Pd6SbTi in P4/mmm | r2SCAN | spectral reflectance R(λ) at 450 nm 65 % | spectral reflectance R(λ) at 550 nm 62 % | spectral reflectance R(λ) at 633 nm 65 % | spectral reflectance R(λ) at 650 nm 65 %
N8Ti7W in Fm-3m | r2SCAN | spectral reflectance R(λ) at 450 nm 52 % | spectral reflectance R(λ) at 550 nm 80 % | spectral reflectance R(λ) at 633 nm 88 % | spectral reflectance R(λ) at 650 nm 89 %
Al2Pd8Zn in C2/m | r2SCAN | spectral reflectance R(λ) at 450 nm 55 % | spectral reflectance R(λ) at 550 nm 58 % | spectral reflectance R(λ) at 633 nm 62 % | spectral reflectance R(λ) at 650 nm 62 %
BaNiSr3 in I4mm | r2SCAN+rVV10 | spectral reflectance R(λ) at 450 nm 54 % | spectral reflectance R(λ) at 550 nm 60 % | spectral reflectance R(λ) at 633 nm 59 % | spectral reflectance R(λ) at 650 nm 58 %
Cs2O12PaTe3 in R-3m | r2SCAN | spectral reflectance R(λ) at 450 nm 13 % | spectral reflectance R(λ) at 550 nm 10 % | spectral reflectance R(λ) at 633 nm 9 % | spectral reflectance R(λ) at 650 nm 8 %
HfIn2 in Cmcm | r2SCAN | spectral reflectance R(λ) at 450 nm 57 % | spectral reflectance R(λ) at 550 nm 55 % | spectral reflectance R(λ) at 633 nm 53 % | spectral reflectance R(λ) at 650 nm 53 %
AlBaPdZn in R3m | r2SCAN | spectral reflectance R(λ) at 450 nm 44 % | spectral reflectance R(λ) at 550 nm 58 % | spectral reflectance R(λ) at 633 nm 60 % | spectral reflectance R(λ) at 650 nm 60 %
AlIn3La2Zn4 in P-4m2 | r2SCAN | spectral reflectance R(λ) at 450 nm 57 % | spectral reflectance R(λ) at 550 nm 56 % | spectral reflectance R(λ) at 633 nm 58 % | spectral reflectance R(λ) at 650 nm 59 %